monoclinic Hf2Fe7 (space group C2/m), neutral point defect V_{Hf}, 36-atom supercell, Hf-rich conditions | GGA-PBEsol | defect formation energy: 4.5 eV